Formula  Space group  System  Theory  Remark  Mean Fermi velocity [10⁵ m/s]
hcp cadmium  P6₃/mmc, hexagonal  -  r2SCAN+D3(BJ)  doubtful  15.19
LiRhPtBi intermetallic  F4̄3m, cubic  under an applied pressure of 3 GPa  rSCAN  -  3.156
silver scandium oxide (AgScO₂)  P4/mmm, tetragonal  -  r2SCAN+D3(BJ)  -  2.127
BaSn intermetallic  Cmcm, orthorhombic  -  DFT-LDA  doubtful  3.379